Crystal  Space group  Method  Remark  Result
Sr2La2Ag2Se3S3  Cm, monoclinic  r2SCAN  doubtful  hole mass (harmonic mean over directions) 0.586 m_e
Fr4ZnAs2  R-3m, rhombohedral  PBEsol  doubtful: the gap is so narrow that the bands may be inverted  hole mass (harmonic mean over directions) 0.822 m_e
Fr2Na3Br4Cl  C2/m, monoclinic  PBEsol  doubtful  hole mass (harmonic mean over directions) 2.436 m_e
Ag2ZnGeTe4  I-4, tetragonal  r2SCAN  -  hole mass (harmonic mean over directions) 0.129 m_e
Cs2HfCl4Br2  C2/m, monoclinic  optB88-vdW  doubtful  hole mass (harmonic mean over directions) 2.555 m_e
Cs4Ca2MgZnAs4  I-42m, tetragonal  r2SCAN  doubtful  hole mass (harmonic mean over directions) 1.083 m_e
Hf3S4Se2  P3m1, trigonal  r2SCAN+D3(BJ)  -  hole mass (harmonic mean over directions) 0.334 m_e
Pb2ZnO2I2  C2/m, monoclinic  rVV10  doubtful  hole mass (harmonic mean over directions) 1.165 m_e
ordered Sr0.8Ba0.2S  I4/mmm, tetragonal  SOGGA11  -  hole mass (harmonic mean over directions) 0.583 m_e
BaAg2SiSe2Te2  C2  r2SCAN  -  hole mass (harmonic mean over directions) 0.373 m_e
Ag4Zn2Si2Se7S  P1  r2SCAN  doubtful  hole mass (harmonic mean over directions) 0.672 m_e
ZrSi3C4  R3m, rhombohedral  r2SCAN  -  hole mass (harmonic mean over directions) 0.713 m_e
ordered Cs0.5K1.5Se  P-4m2, tetragonal  LDA  -  hole mass (harmonic mean over directions) 2.021 m_e
Cd3Zn2Se4Te  Imm2, orthorhombic  PBEsol  doubtful: the gap is so narrow that the bands may be inverted  hole mass (harmonic mean over directions) 0.488 m_e
Au3TaTe4  P-43m  PBEsol  -  hole mass (harmonic mean over directions) 0.279 m_e; shear modulus (Hill average) 16.90 GPa; Young's modulus (Hill average) 42.71 GPa; elastic constant C11 55.12 GPa; elastic constant C12 17.59 GPa
Zn2Al2O5  Ima2, orthorhombic  HSE06  doubtful  hole mass (harmonic mean over directions) 1.859 m_e
MgZnMo2N4  P-3m1, trigonal  PBEsol  -  hole mass (harmonic mean over directions) 0.657 m_e
BeZnS2  P-4m2, tetragonal  PBEsol  -  hole mass (harmonic mean over directions) 0.433 m_e; shear modulus (Hill average) 46.60 GPa; Young's modulus (Hill average) 118.8 GPa; elastic constant C11 157.2 GPa; elastic constant C12 36.06 GPa
Pb3Zn2Te5  I-4m2, tetragonal  AK13  -  hole mass (harmonic mean over directions) 0.714 m_e
CaInAlS4  Cmcm, orthorhombic  r2SCAN  doubtful  hole mass (harmonic mean over directions) 1.407 m_e
SnGeO3  R3  LDA  -  hole mass (harmonic mean over directions) 0.746 m_e; highest zone-centre vibration of the computed cell 651.7 cm⁻¹
BaSrN6Cl2  Pm, monoclinic  PBEsol  doubtful  hole mass (harmonic mean over directions) 8.750 m_e
In3Al2P2As3  R3m, rhombohedral  PBEsol  -  hole mass (harmonic mean over directions) 0.124 m_e; shear modulus (Hill average) 32.88 GPa; Young's modulus (Hill average) 84.59 GPa; elastic constant C11 116.0 GPa; elastic constant C12 43.85 GPa
SrMg2As2O8  R-3  r2SCAN  -  hole mass (harmonic mean over directions) 3.066 m_e
CdAlInS4  I-4, tetragonal  PBEsol  -  hole mass (harmonic mean over directions) 0.703 m_e; shear modulus (Hill average) 13.49 GPa; Young's modulus (Hill average) 34.05 GPa; highest zone-centre vibration of the computed cell 433.3 cm⁻¹; energy of mixing from CdIn2S4 and CdAl2S4 in the I4/m structure 3.104 meV/atom; Poisson's ratio (Hill average) 0.262
K2BaMoWO8  R3m, rhombohedral  PBEsol  doubtful  hole mass (harmonic mean over directions) 4.057 m_e
CuAgCl2  P-4m2, tetragonal  MGGAC  -  hole mass (harmonic mean over directions) 1.221 m_e
MgAg2Te2  P-3m1, trigonal  LDA (VWN)  -  hole mass (harmonic mean over directions) 0.513 m_e
ZrGeO4  Pmn21  r2SCAN+D3(BJ)  -  hole mass (harmonic mean over directions) 1.815 m_e
Ba4BiTe2Br  I4/mmm  PBEsol  -  hole mass (harmonic mean over directions) 0.267 m_e; shear modulus (Hill average) 16.03 GPa; Young's modulus (Hill average) 40.46 GPa; elastic constant C11 73.83 GPa; elastic constant C12 7.51 GPa
CaBeGe  F-43m  r2SCAN  -  hole mass (harmonic mean over directions) 0.360 m_e
HgPbS2  Cm, monoclinic  BEEF-vdW  -  hole mass (harmonic mean over directions) 0.488 m_e